Calculated properties

At the rVV10 level, BiSbSe3 (space group No. 160) (+0.5% (0001) biaxial strain) shows a cell volume per atom of 29.3 Å3/atom.
According to PW91, La3Ta2N3O4 (space group No. 119) (-2.25% axial strain in the [110] direction) has an average DOS within approximately ±0.4 eV of the Fermi level of 0.259 states/eV per atom.